Calculated properties

| Crystal | Case | Method | Remark | Result |
|---|---|---|---|---|
| atomic H adsorbed on amorphous SiO2 with 4.1 F per nm² | coverage 0.69 per nm² | r2SCAN+rVV10 | distant slab atoms move, so it may depend on the cell's size; one small patch, and a learned potential made the glass; the surface is metastable, as it has a lower form; a bond of the surface opens | deformation energy of the surface 6.43 eV; interaction energy of the deformed adsorbate and surface -6.68 eV; nonlocal dispersion term of the adsorption energy -0.01 eV; zero-point energy change on adsorption 0.30 eV; highest harmonic wavenumber of the adsorbate 3728 cm-1 |
| As(NMe2)3 adsorbed on hydroxylated α-Al2O3(0001), with 15.3 bridging OH per nm² | coverage 0.73 per nm², intact | r2SCAN+rVV10 | - | deformation energy of the surface 0.02 eV; deformation energy of the adsorbate 0.05 eV; interaction energy of the deformed adsorbate and surface -0.92 eV; nonlocal dispersion term of the adsorption energy -0.52 eV |
| adsorbed MoO$_2$Cl$_2$ on a bare monoclinic HfO$_2$ ($\bar{1}$11) surface | coverage 0.76 per nm², intact | r2SCAN+rVV10 | - | deformation energy of the surface 2.79 eV; deformation energy of the adsorbate 3.01 eV; interaction energy of the deformed adsorbate and surface -8.87 eV; nonlocal dispersion term of the adsorption energy -0.60 eV; zero-point energy change on adsorption 0.05 eV; highest harmonic wavenumber of the adsorbate 1026 cm-1 |